| crystal | space group | case | functional | remark | result |
|---|---|---|---|---|---|
| amorphous SiO₂ with a surface F coverage of 4.1 nm⁻² | - | etch step (*O)2SiF2 + CF4(g) → (*O)SiF3 + *OCF3 (CF4 breaking the Si-O back bond; once the site has reacted with 1 HF), central Si with r(Si–F) = 1.56, 1.57 Å and r(Si–O) = 1.60, 1.60 Å before reaction, scissile bond 1.60 Å, A_cell = 1.45 nm² | r2SCAN+rVV10 | one patch of a glass that a learned potential made; one site of one small amorphous model; the surface is metastable, as it has a lower form | ZPE correction to the activation energy from the adsorbed state -0.02 eV; transition-state ZPVE relative to that of the separated reactants 0.00 eV; ΔZPE_ads (before reaction) 0.02 eV; ΔZPE of reaction, from isolated reactants to product 0.02 eV |
| Zn-Ge co-doped wurtzite AlN with 4.17% Zn and 4.17% Ge on the cation sites | - | zero stress, single Al₄₄Zn₂Ge₂N₄₈ SQS, lowest-energy unconstrained switching path found, 48 f.u. reversed | HSE06 on r2SCAN+rVV10 geometries | not checked against measurements | activation barrier for ferroelectric switching 90.1 meV per formula unit |
| wurtzite GaN | P63mc | Be on Ga's site next to Mg on Ga's site, net spin 1 μB at charge +1 and 0 μB at charge 0 | DD-r2SCAN | one charge is never the lowest (negative U); the spin is unsure; such barriers missed their lab check, and real ones can be far lower | classical barrier for electron capture at charge state +1 (configuration-coordinate diagram) 0.96 eV |
| clean Ge0.875Sn0.125(001)-2×1, strained to the lattice of Ge (−1.9%) | - | reaction SiH3CH3(g) → SiH2CH3* + H* (dissociative adsorption) at the two atoms of one dimer (bare Ge and bare Ge), 2.56 nm² cell | r2SCAN+rVV10 | this method missed its lab check on barriers; a lower path may exist; one random arrangement of the alloy | E_a from the adsorbed state 0.72 eV; transition-state energy relative to the separated reactants 0.21 eV; reverse reaction barrier 1.64 eV; energetic span of the reaction path (largest rise from any state to a later one) 0.72 eV |
| solid Ga(C8H14NO)(NMe2)2 (C8H14NO has SMILES CC([O-])=CC(C)=NC(C)C) | - | molecular solid crystallizing in P21/c, primitive cell containing 4 formula units | PBE0-D4//rev-vdW-DF2 | the same calculation in rev-vdW-DF2 missed its lab check on differences between like compounds | molar sublimation enthalpy Δ_subH_m(298 K) 101.3 kJ mol⁻¹ |
| Si(100) 2×1 with both atoms of every dimer bearing one Cl | - | etch step (*Si)2SiCl2 + F(g) → (*Si)SiCl2F + *Si• (F• breaking the Si-Si back bond; once the site has reacted with 1 Cl2), A = 1.18 nm² per surface cell | HSE06-D3(BJ)//r2SCAN+rVV10 with a CCSD(T) cluster correction | not checked against measurements; includes the strain of a crowded layer; the path was followed in a higher electronic state | ΔE_rxn (separated reactants → product) -4.74 eV |
| clean monoclinic HfO₂(001) surface | - | Cl atom (bonded to Ta, and to Hf of the surface; Cl-Ta 2.41 Å, Cl-surface Hf 2.79 Å) of intact adsorbed TaCl5, areal coverage of 0.95 per square nanometer | HSE06 ΔSCF on r2SCAN+rVV10 geometries | its lab check passed, but had no case like this; the surface is metastable, as it has a lower form; at best metastable, as a reacted form is lower | Cl 2p3/2 core ionization energy (relative to the vacuum level of the surface with no adsorbate, calibrated using one experimental peak) 205.30 eV |
| the 180° domain wall on (010) in polar orthorhombic (Pca21) Hf0.944Y0.028Nb0.028O2 | - | with the tetragonal pattern kept and the polar layers in register, one random arrangement of 216 sites | r2SCAN+rVV10 | not checked against measurements; its three steps pass no Nb | average planar-wall motion barrier for one lattice step, O staying in its cation tetrahedron 74 mJ/m² |
| Rh_W substitutional defect in amorphous W₃₉Si₂₃N₃₈ | - | arithmetic mean over sites | PBEsol on r2SCAN geometries | not checked against measurements; a learned potential made the glass; only 1 site gave a value; sites were chosen for an easy hop of the host's atom | binding energy with an adjacent tungsten vacancy, positive when binding is favorable 0.55 eV; activation energy of the vacancy hop relative to that of W itself (difference in barriers minus vacancy binding) -0.05 eV |
| bond scission in Al(CH₃)₂Cl* to give Al(CH₃)Cl* and CH₃* on Al-terminated Al₃Ti(110) with a pre-existing I adlayer of 6.4 atoms per nm² | - | lateral cell area: 1.4 nm² | optB88-vdW//rev-vdW-DF2 | the same calculation in rev-vdW-DF2 missed its lab check on clean surfaces' barriers; the surface itself rearranges; the layer rearranges into a lower form than its reference; an adsorbed state may be short-lived; the layer has a lower arrangement that the search missed; the barrier may be too high, as the path starts above the reactants' lowest state; counts from the reactant's rearranged layer; the top may be too high, as its layer is in a higher form than the reactant's; DFT didn't follow the whole path | reaction barrier measured from the adsorbed reactant 2.01 eV |
| ZrN (zirconium(III) nitride) | Fm3̄m | vacancy-mediated beryllium diffusion, substituting for N, as a complex with a vacant N site | r²SCAN | not checked against measurements; activation energies built on it missed their lab check | migration energy for three-dimensional diffusion 3.57 eV; peak energy of the highest impurity–vacancy exchange step, measured from the most strongly bound impurity–vacancy pair 3.57 eV |
| Cl/Ge(111) with one Cl atop every surface Ge atom | - | recoil ejection of GeCl from the surface, recoil group: whole GeCl, direction: outward normal, Ge-Ge bonds to surface: 3, depth of group's Ge below highest atom: 2.16 Å, cell: 1.25 nm², temperature: 0 K | r2SCAN molecular dynamics | this method missed its lab check on differences between elements' cohesive energies; the threshold for a recoil of one of its atoms alone could be quite different | E_th for recoil ejection 5.78 eV; ratio of threshold recoil energy to frozen-atom removal energy 1.22 |
| initially bare Rh(111), after adsorbing 12.1 O per nm² | - | 0.75 nm² cell | r2SCAN+rVV10 | a rebuilt layer, which a real surface needn't reach; from a provisional projection; r2SCAN+rVV10's magnetism here may be an artefact | mean O-Rh ICOHP for added O bonded to 3 Rh -3.37 eV; ICOBI bond index of the O–Rh bonds, averaged over added O with Rh coordination number 3 0.47 |
| Ga₂O₃ (amorphous) | - | O atom (bonded to 3 Ga; 2.74 Å from the defect) (the higher in coupling of 2 such) at interstitial H (charge -1; as H on metal; nearest metals Ga at 1.6 Å, Ga at 1.8 Å, Ga at 2.8 Å, Ga at 2.8 Å and Ga at 3.0 Å) | r²SCAN | such values missed their lab check; a learned potential made the glass; usually not the lowest form at this charge; includes a lasting rearrangement of the glass | ¹⁷O quadrupolar coupling constant C_Q 6.14 MHz; η (EFG) 0.61 |
| WF₆* + AlH₂* → WF₅* + AlH₂F* on W(110) | - | - | harmonic transition-state theory on r2SCAN+rVV10//rev-vdW-DF2 | the same calculation in rev-vdW-DF2 missed its lab check on barriers; the path may rise further; only an estimate, as no saddle converged | log10 of the backward rate constant in site⁻¹ s⁻¹ at 300 °C and unit coverages -26.6 |
| α-aluminium oxide | - | La_Al-Mg_Al complex, charge 0, spin 1/2, about C1 symmetry, nucleus: O with 4 Al at 1.86 to 1.99 Å, 2.74 Å from the atom with the most spin | HSE | - | ¹⁷O Fermi contact term -4.02 MHz; electron–nuclear dipolar coupling constant T for ¹⁷O (A∥ = A_iso + 2T) -3.92 MHz; ¹⁷O NQCC 2.33 MHz; quadrupole asymmetry parameter 0.54; net spin within the atom's Voronoi cell 0.021 electrons; s-orbital spin population in the atom's PAW sphere 0.001 electrons |
| O(ads) on Ir(211) predosed with F to 12.8 atoms per nm² | - | lateral cell area: 1.09 nm² | rev-vdW-DF2 | the layer rearranges into a higher form than its reference, and a lower one may exist | d(O_ads–Ir_surf), shortest 1.89 Å |
| amorphous In-Ga-Zn oxide (In:Ga:Zn = 1:1:4) | - | O atom (bonded to 1 In, 2 Ga and 1 Zn; to 1 In, 1 Ga and 1 Zn without the defect; 3.21 Å from the defect) at an O vacancy with one H 4.2 Å away (charge -1; as H on metal; the missing O was bonded to 1 In and 3 Zn; the metals nearest to the vacant site are Ga at 1.5 Å, In at 1.8 Å, Zn at 2.5 Å, Zn at 2.6 Å and Zn at 3.3 Å) | HSE06 on r2SCAN geometries | such values missed their lab check; a learned potential made the glass; metals trap two of the electrons, and in HSE06 such forms are almost never as stable as charge +1 | ¹⁷O quadrupolar coupling constant C_Q 3.28 MHz |
| gas-phase proton-transfer reaction Ta(OH)₃Br₂ + H₂O → Ta(OH)₄Br + HBr | - | - | PW6B95-D3(BJ)//ωB97X-D3(BJ) | the same calculation in ωB97M-V missed its lab check on activation energies | ΔH_TS (298 K, singlet, step 1 of 2, vs. separated reactants) -9.8 kJ mol⁻¹ |
| amorphous oxide of Ga and Zn in the atomic ratio 2:1 | - | Zn atom (bonded to 4 O; 2.54 Å from the defect) at interstitial H (charge +1; as a hydroxyl; nearest metals Ga at 2.4 Å, Zn at 2.5 Å, Zn at 2.6 Å, Ga at 2.7 Å and Ga at 3.0 Å) | r²SCAN | such values missed their lab check; a learned potential made the glass; includes a lasting rearrangement of the glass | ⁶⁷Zn NMR quadrupolar coupling parameter C_Q 22.0 MHz; η (EFG) 0.57 |
| reaction Co(Me-amd)2* → Co(CH3NC(CH2)NCH3)(Me-amd)* + H* on Si-terminated CoSi2(111) precovered with 16.1 Si per nm² | - | 1.49 nm² cell, Me-amd: N,N'-dimethylacetamidinate | r2SCAN+rVV10//rev-vdW-DF2 | the same calculation in rev-vdW-DF2 missed its lab check on clean surfaces' barriers; may be bound too weakly, as this method favours another spin | reaction barrier measured from the adsorbed reactant 1.44 eV; E_TS − E(gas-phase reactant) -2.60 eV |
| SiO₂/GaN stack with interfaces on the polar GaN faces | - | N atom (bonded to 1 H at 1.01 Å and 3 Ga at 1.93 to 1.95 Å; bonded to the added H; 0.9 Å into the GaN from the interface at the N face (000-1) of GaN) at interstitial H (charge +1; 0.1 Å into the amorphous SiO2 from the interface at the N face (000-1) of GaN) in a stack | r2SCAN ΔSCF on HSE06 geometries | atoms' shifts narrowly missed their lab check; one small model of the interface | N 1s CLS vs. the mean BE in the defect-free GaN interior 1.16 eV |
| HfF₄(100) | - | ligand transfer F* + TiCl4 → Cl* + TiFCl3, which hands Cl to a top Hf atom (originally bonded to 6 F; already with 2 Cl in place of as many F), A = 1.52 nm² per surface cell | HSE06-D3(BJ)//r2SCAN+rVV10 | r2SCAN+rVV10 missed its lab check on barriers; a higher saddle may lie on the way; other bonds change too; the barrier may be largely the molecule's release from another site; the saddle may be that of another motion | E_a from the adsorbed state 0.63 eV; transition-state energy relative to the separated reactants -0.22 eV; transition-state energy relative to the adsorbed products 0.26 eV; overall energy barrier, desorption included (largest energy rise from any state to any later state) 1.48 eV |
| SiO2 on Si3N4 | - | Si atom (bonded to 2 O at 1.62 to 1.63 Å, 1 N at 1.73 Å and 1 Si at 2.38 Å; 1.4 Å from the defect's centre; 0.5 Å into the amorphous SiO2 from the interface) at an O vacancy (charge 0; 0.4 Å into the amorphous SiO2 from the interface) in a stack | r2SCAN ΔSCF on HSE06 geometries | atoms' shifts narrowly missed their lab check; one small model of the interface; the frozen core made Si's shifts 12% too large in test molecules; includes this model's interface dipole | Si 2p chemical shift from the average binding energy in the bulk-like region of the amorphous Si₃N₄ in the absence of the defect 0.12 eV |